Computed values

PBEsol predicts that the (11-20) surface of Ga4AlSb5 (R3m) (8.7 Å film) has an average nearest-neighbour interatomic distance of 2.641 Å, a geometric slab thickness excluding atomic radii of 7.174 Å and a closest atom–atom distance of 2.626 Å.

HSE06@PBE predicts that Li3Al2GaO6 (C2/m) has a calculated band gap Eg of 7.15 eV.